Relaxed structures from a DFT study of a free-standing (101) film of 8 cation layers cut from polar orthorhombic (Pca21) HfO2; polar axis c, with 4 H2O taken up on each face per 36 Å² cell

They can include metastable forms, forms that only their symmetry keeps from distorting, and reference structures, such as a clean host or a free molecule. Many lattices were held, and may come from another functional. Learned potentials proposed many of the starting structures, and made any amorphous part.

A film (16 H, 16 Hf and 40 O atoms), relaxed in r2SCAN+rVV10:
72
Lattice="5.0147 0 0 0 7.2581 0 0 0 34.2" pbc="T T F"
O 2.927 1.351 6.989
H 2.091 0.884 7.113
H 2.411 4.403 7.119
H 2.757 2.272 7.285
H 4.371 0.824 7.802
H 4.352 4.68 7.773
O 0.256 5.043 7.783
H 0.177 6.044 7.849
O 2.744 3.923 7.886
O 0.09 0.376 8.282
H 3.317 6.52 8.815
H 4.222 2.99 8.953
O 2.413 6.346 9.109
Hf 1.524 4.312 9.538
O 4.885 2.946 9.659
Hf 1.174 0.533 9.987
O 2.287 2.244 9.959
O 0.344 5.844 10.449
O 2.787 4.459 11.067
Hf 3.636 2.497 11.487
O 2.566 0.184 11.705
O 0.044 0.961 11.655
Hf 3.973 5.885 11.918
O 4.878 3.931 12.351
O 2.354 2.495 13.012
Hf 1.418 0.582 13.405
O 2.598 5.466 13.64
O 0.066 6.275 13.633
Hf 1.184 3.957 13.87
O 0.24 2.015 14.305
O 2.754 0.537 14.901
Hf 3.695 5.89 15.35
O 2.527 3.528 15.59
O 0.05 4.346 15.569
Hf 3.91 1.994 15.806
O 4.852 0.08 16.257
O 2.349 5.847 16.848
Hf 1.395 3.946 17.281
O 2.568 1.584 17.514
O 0.017 2.422 17.512
Hf 1.197 0.053 17.756
O 0.234 5.392 18.203
O 2.71 3.871 18.809
Hf 3.708 1.989 19.225
O 2.534 6.903 19.422
O 0.091 0.502 19.455
Hf 3.856 5.35 19.659
O 4.817 3.461 20.209
O 2.376 1.829 20.73
Hf 1.378 7.222 21.182
O 2.324 5.1 21.295
O 4.78 5.942 21.401
Hf 1.275 3.285 21.634
O 0.304 1.509 22.221
O 2.556 7.146 22.855
O 2.935 3.209 22.988
Hf 3.582 5.264 23.006
O 0.396 4.243 23.297
Hf 3.755 1.42 23.623
H 0.348 3.613 24.078
O 4.62 6.766 24.159
H 0.534 6.652 24.383
O 0.107 2.3 24.96
O 2.858 4.889 25.025
H 1.661 1.754 25.219
H 2.459 4.027 25.205
O 2.612 1.511 25.331
H 4.658 2.435 25.793
H 2.711 5.566 25.791
H 2.573 0.277 26.24
O 2.525 6.663 26.779
H 1.667 6.669 27.211

A film (16 H, 16 Hf and 40 O atoms), relaxed in r2SCAN+rVV10:
72
Lattice="5.0147 0 0 0 7.2581 0 0 0 34.3" pbc="T T F"
H 0.812 4.961 7.019
O 3.013 1.347 7.06
H 2.184 0.885 7.245
H 2.852 2.273 7.356
H 3.244 4.525 7.61
O 0.296 5.153 7.809
H 4.436 0.828 7.868
H 0.26 6.182 7.906
O 2.729 3.837 8.047
O 0.191 0.391 8.307
H 4.12 3.218 9.031
H 3.398 6.42 9.032
O 2.451 6.321 9.192
Hf 1.491 4.296 9.621
O 4.809 3.02 9.709
Hf 1.195 0.494 10.074
O 2.215 2.24 10.074
O 0.285 5.841 10.473
O 2.739 4.459 11.17
Hf 3.634 2.508 11.535
O 0.028 0.959 11.71
O 2.544 0.152 11.779
Hf 3.958 5.871 11.995
O 4.875 3.935 12.416
O 2.363 2.479 13.083
Hf 1.412 0.581 13.481
O 2.597 5.459 13.721
O 0.059 6.278 13.698
Hf 1.192 3.945 13.931
O 0.237 2.014 14.372
O 2.748 0.527 14.976
Hf 3.699 5.881 15.424
O 0.061 4.347 15.631
O 2.532 3.524 15.659
Hf 3.906 1.986 15.873
O 4.855 0.077 16.324
O 2.356 5.839 16.924
Hf 1.395 3.937 17.348
O 2.561 1.582 17.582
O 0.008 2.424 17.578
Hf 1.199 0.044 17.825
O 0.232 5.386 18.269
O 2.705 3.865 18.881
Hf 3.706 1.983 19.293
O 0.095 0.501 19.521
O 2.538 6.903 19.491
Hf 3.855 5.343 19.726
O 4.816 3.456 20.277
O 2.377 1.826 20.801
Hf 1.378 7.218 21.25
O 2.323 5.097 21.362
O 4.779 5.938 21.466
Hf 1.274 3.282 21.701
O 0.303 1.506 22.288
O 2.555 7.143 22.922
O 2.935 3.207 23.055
Hf 3.581 5.261 23.072
O 0.396 4.24 23.364
Hf 3.754 1.417 23.689
H 0.347 3.61 24.145
O 4.619 6.763 24.225
H 0.534 6.649 24.449
O 0.105 2.296 25.027
O 2.857 4.888 25.092
H 1.66 1.75 25.285
H 2.458 4.025 25.272
O 2.61 1.507 25.398
H 4.656 2.431 25.86
H 2.711 5.564 25.858
H 2.572 0.275 26.307
O 2.526 6.661 26.846
H 1.669 6.667 27.281

A film (16 H, 16 Hf and 40 O atoms), relaxed in r2SCAN+rVV10:
72
Lattice="5.0147 0 0 0 7.2581 0 0 0 35.5" pbc="T T F"
H 4.669 2.502 7.008
O 3.966 2.008 7.44
H 3.38 2.693 7.846
H 2.297 4.546 8.012
H 4.554 0.926 8.628
O 2.638 3.955 8.694
H 4.236 4.674 8.71
O 0.143 5.032 8.683
H 0.039 6.03 8.8
O 4.825 0.284 9.322
H 3.236 6.629 9.672
H 4.22 2.864 9.837
O 2.339 6.354 9.951
Hf 1.484 4.303 10.4
O 4.876 2.893 10.546
O 2.275 2.201 10.786
Hf 1.118 0.515 10.87
O 0.323 5.805 11.349
O 2.763 4.427 11.91
Hf 3.587 2.456 12.354
O 2.524 0.156 12.578
O 5.013 0.926 12.555
Hf 3.932 5.849 12.797
O 4.821 3.888 13.235
O 2.296 2.469 13.869
Hf 1.373 0.55 14.28
O 2.561 5.423 14.51
O 0.033 6.227 14.515
Hf 1.131 3.925 14.75
O 0.203 1.979 15.191
O 2.724 0.508 15.764
Hf 3.65 5.858 16.224
O 2.474 3.485 16.468
O 5.008 4.303 16.453
Hf 3.87 1.962 16.686
O 4.807 0.044 17.135
O 2.288 5.819 17.706
Hf 1.354 3.919 18.161
O 2.534 1.537 18.396
O 5.001 2.38 18.394
Hf 1.146 0.02 18.636
O 0.184 5.356 19.08
O 2.672 3.851 19.688
Hf 3.671 1.972 20.097
O 0.02 0.45 20.335
O 2.461 6.827 20.302
Hf 3.833 5.325 20.558
O 4.78 3.426 21.09
O 2.303 1.799 21.566
Hf 1.335 7.168 22.048
O 2.295 5.06 22.222
O 4.761 5.895 22.288
Hf 1.25 3.262 22.503
O 0.256 1.47 23.086
O 2.551 7.162 23.69
O 2.884 3.114 23.874
Hf 3.517 5.219 23.964
O 0.321 4.142 24.205
Hf 3.767 1.348 24.439
H 0.258 3.449 24.934
O 4.646 6.718 25.013
H 0.539 6.581 25.31
H 1.728 4.616 25.604
O 2.539 5.117 25.769
O 0.024 2.204 25.87
H 1.459 1.638 26.074
O 2.432 1.398 26.224
H 4.679 2.601 26.682
H 2.724 2.042 26.901
H 3.107 4.257 26.96
O 3.42 3.547 27.617
H 3.396 3.94 28.492

A film (16 H, 16 Hf and 40 O atoms), relaxed in r2SCAN+rVV10:
72
Lattice="5.0147 0 0 0 7.2581 0 0 0 33.7" pbc="T T F"
O 3.798 5.206 6.99
H 3.089 4.531 7.071
H 4.661 4.768 7.113
H 2.608 6.789 7.079
H 1.343 3.152 7.235
H 0.3 0.768 7.277
O 2.448 0.373 7.541
O 1.437 4.027 7.628
H 3.409 0.621 7.788
O 4.896 0.795 8.144
H 4.41 2.45 8.636
H 3.267 5.607 8.64
O 4.423 3.125 9.342
O 2.643 5.708 9.397
Hf 1.342 0.215 9.577
O 2.134 2.095 9.69
Hf 1.232 4.009 9.698
O 0.219 5.79 10.028
O 0.186 0.945 11.121
Hf 3.622 2.184 11.168
O 2.615 0.138 11.322
O 2.467 4.033 11.333
Hf 3.756 5.638 11.46
O 4.954 3.802 11.728
O 2.69 2.097 12.989
O 4.774 6.363 13.035
Hf 1.362 0.338 13.054
O 2.391 5.594 13.225
Hf 1.366 3.73 13.294
O 0.281 1.968 13.767
O 2.36 0.265 14.834
O 0.29 4.498 14.847
Hf 3.69 5.718 14.907
O 2.672 3.671 15.008
Hf 3.722 1.851 15.124
O 4.754 0.08 15.639
O 2.651 5.615 16.645
O 4.74 2.637 16.701
Hf 1.361 3.833 16.729
O 2.366 1.806 16.849
Hf 1.334 7.227 16.969
O 0.274 5.445 17.474
O 2.382 3.746 18.494
O 0.299 0.742 18.551
Hf 3.684 1.952 18.551
O 2.678 7.164 18.66
Hf 3.727 5.342 18.83
O 4.76 3.553 19.344
O 2.616 1.832 20.27
Hf 1.349 0.055 20.387
O 4.685 6.127 20.427
O 2.269 5.322 20.477
Hf 1.366 3.437 20.662
O 0.279 1.684 21.223
O 2.45 0.002 22.099
O 2.856 3.438 22.2
Hf 3.534 5.425 22.243
O 0.362 4.374 22.267
Hf 3.704 1.586 22.503
H 0.39 3.754 23.047
O 4.706 7.005 23.097
H 0.619 6.913 23.343
O 5.002 2.391 23.936
H 1.435 1.762 24.154
O 2.834 5.346 24.171
O 2.398 1.503 24.333
H 2.961 6.204 24.592
H 4.66 2.706 24.785
H 2.678 2.173 25.009
H 3.057 4.262 25.22
O 3.27 3.486 25.853
H 2.901 3.707 26.71

A film (16 H, 16 Hf and 40 O atoms), relaxed in r2SCAN+rVV10:
72
Lattice="5.0147 0 0 0 7.2581 0 0 0 32.5" pbc="T T F"
H 3.851 5.423 7.011
O 4.459 5.289 7.744
H 0.645 0.889 7.884
H 1.221 3.747 7.885
H 4.802 6.186 7.974
H 2.462 1.79 8.442
O 1.833 3.349 8.516
O 0.165 0.511 8.627
H 3.694 0.714 8.583
O 2.68 0.82 8.562
H 3.408 5.489 9.212
H 4.519 2.408 9.37
O 2.819 5.659 9.983
O 4.558 3.016 10.117
Hf 1.462 0.132 10.312
O 0.389 5.604 10.425
Hf 1.489 3.898 10.464
O 2.109 1.965 10.972
O 4.683 0.509 11.347
Hf 4.034 5.763 11.914
Hf 3.955 2.243 12.049
O 2.742 4.119 12.184
O 2.238 6.86 12.222
O 0.223 3.889 12.299
O 2.739 1.931 13.706
O 4.737 6.312 13.719
O 0.234 1.779 13.828
Hf 1.489 3.636 13.948
Hf 1.517 0.122 14.065
O 2.206 5.437 14.578
O 4.7 3.939 15.028
Hf 4.014 1.989 15.538
Hf 4.016 5.739 15.66
O 2.765 0.31 15.788
O 0.258 0.179 15.914
O 2.192 3.048 15.877
O 2.768 5.409 17.319
O 4.701 2.543 17.357
O 0.259 5.279 17.445
Hf 1.51 7.108 17.571
Hf 1.508 3.602 17.697
O 2.196 1.651 18.201
O 4.716 0.154 18.657
Hf 4.027 5.467 19.169
Hf 3.996 1.955 19.284
O 2.743 3.811 19.405
O 0.235 3.655 19.532
O 2.233 6.536 19.511
O 2.73 1.703 20.935
O 4.746 5.985 21.01
O 0.238 1.469 21.054
Hf 1.452 3.348 21.19
Hf 1.527 7.079 21.314
O 2.18 5.083 21.879
O 4.624 3.626 22.269
Hf 4.01 1.69 22.764
O 2.896 7.251 22.802
Hf 3.966 5.465 22.93
O 2.093 2.611 23.147
O 0.315 7.183 23.245
H 2.113 3.299 23.831
H 0.909 0.073 24.023
O 2.657 5.048 24.586
O 0.161 4.774 24.667
H 1.179 4.889 24.659
O 4.304 2.136 24.754
H 4.976 3.806 24.774
H 2.491 1.046 25.293
H 4.957 1.627 25.253
H 3.121 4.741 25.371
H 2.194 6.799 25.368
O 1.777 0.414 25.489
